DFT results

AuPt in P4/mmm, tetragonal, biaxially strained by +0.5% in the (110) plane by DFT (PBEsol) (remark: without LO-TO splitting) -> highest-frequency Γ mode without LO–TO splitting 176 cm^-1
WGe in P213 by DFT (PBEsol) -> formation enthalpy 0.04 eV per atom